Calculated properties

Crystal	System	Functional	Remark	Result
gaseous Cu(acac)(OH2)	name: (acetylacetonato)(aqua)copper	PBE0-D3(BJ)//ωB97X-D3(BJ)	not checked against measurements; the double hybrid and the other functionals disagree	vertical ionization potential 7.14 eV
vacuum-separated ZrO₂ (001) slab containing 6 cation planes and constructed from the tetragonal structure (space group P42/nmc)	Miller indices referred to a 3.6 × 3.6 × 5.2 Å cell, under +3% biaxial strain, clean surfaces, symmetry-constrained	one-shot HSE06 on r²SCAN+rVV10 orbitals and geometries	not checked against measurements	bulk energy change from the unstrained monoclinic (P21/c) phase to the parent crystal at the slab's strain 217.1 meV per cation